Computed values

Calculations on the (001) surface of TiSiGe in P2/c (6.0 Å film) with r²SCAN yield an electronic density of states near the Fermi level (within about 0.2 eV) of 0.605 states/eV per atom.

With GGA-PBEsol, we obtain for bcc molybdenum an electronic density of states near the Fermi level (within about 0.2 eV) of 0.629 states/eV per atom and a Fermi-surface average of vF of 7.772 10⁵ m/s.